Computed values

Mg₄Sc₄ZnAg (Cmmm, #65) / r²SCAN / atomic volume 22 Å³ per atom
AlB₅P₅As (Pm, #6), [010] axis strained uniaxially by -1% / PET-OMat-S (machine-learned potential) / atomic volume 13 Å³ per atom